Formula & Space group & Theory & Result \\
\hline
tetragonal AlIn2AsP2 & I-4m2, no. 119 & r2SCAN+rVV10 & ρ 4.46 g cm⁻³; formation energy with respect to competing phases 28 meV atom⁻¹; atomization energy per atom 3.65 eV per atom \\
rhombohedral Y5N4 & R-3m, no. 166 & r2SCAN meta-GGA & ρ 5.51 g cm⁻³; formation energy with respect to competing phases 16 meV atom⁻¹; atomization energy per atom 6.14 eV per atom; total DOS at the Fermi energy 0.24 per eV per atom \\